Computed values

- Co2HfZr2S8 in C2/m, monoclinic: DFT-PBEsol mean distance between the cobalt site and the 5 closest atoms 2.266 Å